Simulation summary

## InCuAl2O4 (P-6m2)
PBE results
volume: 11 Å³ per atom

## wurtzite BeSe
GFN1-xTB (tight binding) results
bulk modulus: 89 GPa
measured: BeSe (F-43m): bulk modulus 92.2 GPa